First-principles data

Formula	Space group	Case	Functional	Remark	Solution energy (W-rich, Hf from bulk Hf) [eV]	Solution energy (Si-rich, Hf from bulk Hf) [eV]
WSi2	I4/mmm	Hf on Si's site, rich limits set by the pure elements or spontaneous vacancies, ignoring other compounds	optB86b-vdW on r2SCAN geometries	not checked against measurements; may not be converged with the cell's size	1.36	1.82